Simulation summary

When ZnBe₂N₂ (R-3m) is calculated with HSE06 hybrid DFT, the theoretical bandgap energy is 1.72 eV.
We ran r²SCAN+rVV10 on Ca₃Pd₂H₇ (I4/mmm) and found that its net magnetization is 0.00 μB/atom.
When B2 ScAl is calculated with r²SCAN, from the Fermi surface, the ⟨ωp⟩ is 3.67 eV.
We ran Boltzmann equation in PET-MAD, on a structure that the potential relaxed and DFT didn't on RbSrBi (Pnma) (temperature: 300) and found that its average κL at room temperature (MLIP, BTE) is 0.99 W/(m·K), its κph at room temperature along the most thermally conductive direction, from the BTE using a machine learning potential (MLP) is 1.21 W/(m·K), its Boltzmann-transport lattice thermal conductivity κl along the poorest-conducting direction at room temperature from a machine-learned force field is 0.77 W/(m·K), its MLIP-based Boltzmann-transport lattice thermal conductivity anisotropy (highest/lowest direction) at room temperature is 1.56, its average lattice thermal conductivity without isotope scattering at room temperature from the Boltzmann transport equation with a machine-learned interatomic potential is 0.99 W/(m·K) and its mean relative phonon linewidth at room temperature (BTE, machine-learning potential) is 1.8 %.
We ran r²SCAN+rVV10 on Li₃YBr₄Cl₂ (C2) and found that its E_f is -2.04 eV/atom.
When KTi₂As₂H (P4/mmm) is calculated with r²SCAN+rVV10, the average volume per atom is 19.6 Å³ per atom.
When β-cristobalite SiO₂ (I-42d) is calculated with r2SCAN meta-GGA, the net magnetization is 0.00 μB/atom.
We ran a learned potential, quasi-harmonic to first order, on a structure that the potential relaxed and DFT didn't on Zr₃Mo₂Al₃B (P6₃/mcm) and found that its thermal expansion coefficient along the c axis at room temperature from a machine-learned potential is 3.6 ×10⁻⁶ K⁻¹.
When BiNiNbO₅ (Pm) is calculated with perturbation theory for the dielectric response (r²SCAN), the electronic dielectric constant used for the polaron calculation is 7.12.
We ran TASK on AgAl₅S₈ (F-43m) and found that its theoretical direct–fundamental bandgap difference (TASK) is 0.00 eV.
When Sr₃H₄S₅ (P-3m1) is calculated with r²SCAN+rVV10, the conduction-band effective mass is 0.86 m₀.
We ran HSE06 hybrid DFT on GeF₂ (P2₁2₁2₁) and found that its theoretical Eg (direct) is 5.63 eV and its mass density is 3.26 g/cm3. In experiments on it, the density is 3.64 g/cm³ (orthorhombic, 298 K).